Computed values

According to DFT-LDA, Zr4N3 in I4/mmm (remark: doubtful: it includes the strain energy of another functional's geometry) has a formation energy of -2.08 eV/atom.
At the HSE level, Ti6CuGa2 in P-62m shows a formation energy of -0.25 eV/atom.
According to r²SCAN, Sr2Ir3CuGa4 in P-4m2 has a formation energy of -0.55 eV/atom.
According to PET-MAD-S 1.6 (machine-learned potential), La5Ag4Cu in P4/mmm has a formation energy of -0.23 eV/atom.
At the r²SCAN+D3(BJ) level, MgSc2Au2 in P4/mbm shows a formation energy of -0.76 eV/atom.
According to PET-OMat-S (machine-learned potential), Cu4AlInS6 in Cm has a formation energy of -0.51 eV/atom.
At the mBEEF level, LiLuTe2 in R-3m (remark: doubtful: it includes the strain energy of another functional's geometry) shows a formation energy of -1.35 eV/atom.
According to HSE, Zr2Ni2Ag in P4/mbm (remark: doubtful: it includes the strain energy of another functional's geometry) has a formation energy of -0.37 eV/atom.
At the BEEF-vdW level, MgNi5P2 in Immm (remark: doubtful: it includes the strain energy of another functional's geometry) shows a formation energy of -0.45 eV/atom.
At the MACE-MPA-0 (machine-learned potential) level, CrRh2 in P6_3/mmc shows a formation energy of -0.09 eV/atom.
According to GGA-PBEsol, CoRhF6 in R-3 has a formation energy of -1.64 eV/atom.
At the GGA-PBEsol level, SrCa5Se6 in P-62m shows a formation energy of -1.91 eV/atom.
At the r²SCAN+SOC level, Ba2Cd in I4/mmm shows a formation energy of -0.26 eV/atom.
According to HSE, CaNiAgGe in P4/nmm (remark: doubtful: it includes the strain energy of another functional's geometry) has a formation energy of -0.32 eV/atom.
At the HSE level, Sc3Te2S2 in C2/m (remark: doubtful: it includes the strain energy of another functional's geometry) shows a formation energy of -1.78 eV/atom.
According to GGA-PBEsol, Zr2InAl in I4/mmm has a formation energy of -0.41 eV/atom.
At the GGA-PBEsol level, Zn2SnGeW2O12 in P-3 shows a formation energy of -1.80 eV/atom.
At the r²SCAN+SOC level, BeTl2SiTe4 in I-42m (remark: doubtful: it includes the strain energy of another functional's geometry) shows a formation energy of -0.27 eV/atom.
At the PET-MAD-S 1.6 (machine-learned potential) level, PbSn5Se5S in Cm shows a formation energy of -0.46 eV/atom.
At the GGA-PBEsol level, Ti4Fe2Ir4Pd2Zn3Ga in Fmm2 shows a formation energy of -0.61 eV/atom.
According to HSE, Sr2PtCu3As4 in P-4m2 has a formation energy of -0.64 eV/atom.
At the DFT-LDA level, hexagonal perovskite Ba5Ta4O15 (remark: doubtful: it includes the strain energy of another functional's geometry) shows a formation energy of -3.44 eV/atom.
According to WC, MgGa8 in I4/mmm (remark: doubtful: it includes the strain energy of another functional's geometry) has a formation energy of -0.04 eV/atom.
According to rev-vdW-DF2, Sb4As2TeSe3 in Cm has a formation energy of -0.13 eV/atom.
At the HSE level, TiMoAl4 in Imma (remark: doubtful: it includes the strain energy of another functional's geometry) shows a formation energy of -0.35 eV/atom.
According to r²SCAN, Rb2HgO2 in I4/mmm has a formation energy of -1.16 eV/atom.
According to PET-OMat-S (machine-learned potential), Nb2Mo6CN7 in P3m1 has a formation energy of -0.60 eV/atom.
According to N12, ZnCoTe2O6 in P2_1/c has a formation energy of -1.02 eV/atom.
According to r²SCAN+D3(BJ), a sheet of YHBrI in P-3m1 (1 layer) has a formation energy of -1.70 eV/atom.
According to SevenNet-l3i5 (machine-learned potential), Rh2Pd13 in P-1 has a formation energy of 0.03 eV/atom.
According to OFR2, a 2D form of Lu2CAt2 in P-3m1 (1-layer) (remark: doubtful: it includes the strain energy of another functional's geometry) has a formation energy of -1.04 eV/atom.
According to PET-MAD-S 1.6+D3(BJ) (machine-learned potential), Mo3S3SeTe2 in Cm has a formation energy of -0.74 eV/atom.